{"compound": "BaNdCdPSe2", "space_group": "Cmcm", "method": "r2SCAN", "volume [Å^3/atom]": 28.5}
{"compound": "UZrC2", "space_group": "R-3m", "method": "r2SCAN", "heat of formation [eV/atom]": -0.63}
{"compound": "GeTeO4", "space_group": "P21/m", "method": "HSE06", "total magnetic moment per atom [μB/atom]": 0.00}
{"compound": "HoCu4Al", "space_group": "Cmmm", "method": "r2SCAN", "remark": "4f moments left out", "total magnetic moment per atom [μB/atom]": 0.00}
{"compound": "NaAgAl2O4", "space_group": "Pc", "system": "Be on Al's site", "method": "the study of a defect (r²SCAN, against HSE06's band edges, with one trapped carrier's self-interaction removed)", "dopant formation energy ΔEf at EF = E_VBM + Eg/2 [eV]": 1.50}
{"compound": "Gd8Si4O19", "space_group": "P1", "method": "r2SCAN", "volume [Å^3/atom]": 13.3}
{"compound": "tetragonal zircon BiVO4", "space_group": "I41/amd", "method": "HSE06", "total magnetic moment per atom [μB/atom]": 0.00}
{"compound": "AlSb (aluminum antimonide)", "method": "QSGW", "computed Eg [eV]": 2.22, "experimental value": "band gap 1.6 eV (300 K)"}
{"compound": "Co5As2", "space_group": "P63cm", "method": "r2SCAN", "heat of formation [eV/atom]": 0.01, "experimental value": "Co5As2 (phase not stated): formation enthalpy -111.3 kJ/mol"}
{"compound": "Ba4La2Fe3GaO12F2", "space_group": "Pmma", "system": "transition: Néel", "method": "r²SCAN+U fit to orders", "mean-field Néel temperature T_N from energy mapping [K]": 736, "θCW (fit to energies of magnetic configurations) [K]": -793, "spin-wave bandwidth from exchange constants fitted to magnetic orderings [meV]": 95}
{"compound": "Na3SeF", "space_group": "P4/mbm", "method": "r2SCAN", "total magnetic moment per atom [μB/atom]": 0.00}
{"compound": "K4CdAs2", "space_group": "R-3m", "method": "r2SCAN", "computed direct band gap [eV]": 1.07, "computed SOC-corrected band gap [eV]": 0.98}
{"compound": "CaZnMoO5", "space_group": "C2/m", "method": "r2SCAN", "heat of formation [eV/atom]": -2.33}
{"compound": "InGaAs2", "space_group": "P-42c", "method": "r²SCAN+rVV10", "heat of formation [eV/atom]": -0.38}
{"compound": "Ca2PbZrO6", "space_group": "R3", "method": "DD-r²SCANH with spin-orbit coupling", "computed Eg [eV]": 4.48}
{"compound": "Li2In", "space_group": "P6/mmm", "method": "r2SCAN", "shear modulus [GPa]": 26, "Young's modulus (Y) [GPa]": 62}